DFT results

rev-vdW-DF2 gives an untwisted (0°) bilayer of CdCl₂ atop HfSe₂ with the stacking sequence AbC AbC (stacking listed bottom to top, anions in uppercase, layers strained to a common in-plane lattice constant) (remark: not checked against measurements) a VBM relative to the vacuum level above of -5.696 eV and a vacuum-aligned CBM (top-side vacuum reference) of -5.096 eV.

RPBE//rev-vdW-DF2 predicts that the reaction SiH2I2* → SiH2I* + I* on Mo/Si-terminated tetragonal MoSi2(110) (remark: not checked against measurements) has a ΔE_rxn (species adsorbed separately) of -0.19 eV.

DD-r2SCAN gives C on O's site next to La on Hf's site in HfZrO4 (Pc) (an ordered alloy, in its lowest form at each charge) (remark: not checked against measurements) a charge-state transition level (+/-) referenced to the VBM of 3.54 eV, a pressure coefficient of ε(+1/-1) − E_V of 2 meV/GPa and a pressure coefficient of the depth of the (+1/-1) charge transition level below the conduction band edge of 12 meV/GPa.

HSE gives Hf on La's site next to a vacancy of O in hexagonal La2O3 (P-3m1) (charge 0, spin 1/2, on the O site with 4 La at a mean 2.39 Å, about Cs symmetry, nucleus: Hf with 4 O at 2.04 to 2.19 Å, part of the defect, 3.49 Å from the atom with the most spin) (remark: hardly checked against measurements for such a metal; this charge is never the stable one; the isotropic part lacks core polarization) a principal component of A(¹⁷⁷Hf) with the smallest absolute value of -106 MHz, an intermediate-magnitude principal value of the ¹⁷⁷Hf hyperfine tensor of -112 MHz and a ¹⁷⁷Hf A-tensor eigenvalue of largest magnitude of -115 MHz.

r²SCAN gives interfacial B in the Cu(111)/Al₂O₃(0001) coincidence interface (alpha polymorph of Al₂O₃, Al-terminated) (substituting for Cu 1.0 Å from the interface plane, towards the Al2O3, one solute atom per 0.72 nm², matched at 13:4 surface cells, rotated by 13.9°, Al2O3 strained by -4.2% and -4.2%) (remark: not checked against measurements; an idealized interface, with no sites tried inside the Al2O3; the cell's two interfaces act on each other across the thin layer; a lower, rearranged form isn't counted) an E_seg relative to an interstitial site in bulk Cu (negative if bound) of -2.47 eV.

DD-PBE0 on HSE06 geometries gives a rhodium atom occupying a silicon lattice site (Rh_Si) in beta-silicon nitride (charge -2, spin 3/2, about Cs symmetry, nucleus: Si with 4 N at 1.64 to 1.76 Å, 3.08 Å from the atom with the most spin, mean of 2 alike) (remark: the isotropic part lacks core polarization) an isotropic hyperfine constant a(²⁹Si) of -4.20 MHz and an axial component b of the ²⁹Si hyperfine tensor (A∥ = a + 2b) of 0.45 MHz.

r2SCAN+rVV10 gives an isolated V adatom on Au(111) (remark: this method missed its lab check on metal adatoms) an adatom adsorption energy E_ads (gas-phase atom as zero, negative if bound) of -3.137 eV.

r²SCAN gives Ca migration by the vacancy mechanism in V2N (P-31m) (on V's site, paired with a vacancy of V) a Q_B(Ca, TS) from Bader charge analysis of 1.17 e, a transition-state calcium magnetic moment of 0 μ_B, a defect relaxation volume in the saddle-point configuration of 6.9 Å³, a minimum Ca-N distance at the transition state of 2.16 Å and a minimum Ca-V distance at the transition state of 2.80 Å.

r2SCAN with HSE06 band edges gives interstitial Fe in YAG (Y3Al5O12) (Ia-3d) (remark: a lower state may be missing) a q_min (lowest stable charge state) of -1 e.

PBE0-D3(BJ)/SMD//B3LYP-D4 gives the aqueous cleavage of the Ge-O bond of GeF3-OSi(OH)3 (a cluster model of a silicate of Ge) by water (3 further explicit waters, in pure water, associative path) (remark: this method missed its lab check; the change with temperature is unreliable) a log10 of the reaction rate per bond in 1/s from the Eyring equation for pure water at 80 °C of 6.2 and a log10 of the reaction rate per bond in 1/s from the Eyring equation for pure water at 160 °C of 7.3.

ωB97X-D3(BJ) gives the gas-phase ligand exchange SiH2I2 + BCl3 → SiHClI2 + BHCl2 an interatomic distance R(Si-Cl) of the newly created bond in the first product of 2.03 Å, a MBO of the newly formed Si–Cl bond in product 1 of 1.21, a q_Si (Hirshfeld, product 1) of 0.25 e, a length of the newly formed B–H bond in the second product of 1.19 Å, a Mayer bond index for the B-H bond formed in the second product of 0.98 and a Hirshfeld charge on B in the second product of 0.16 e.

DD-PBE0 + transition-state theory with r2SCAN prefactors predicts that interstitial H in amorphous In-Ga-Zn-O with an In:Ga:Zn atomic ratio of 1:1:2 (mean across samples) (remark: a learned potential made the glass; the activation energy is too high, to judge by measurements) has a log10 D (cm²/s) at 100 °C, q = +1 of -17.4 and a log10 D (cm²/s) at 200 °C, q = +1 of -14.1.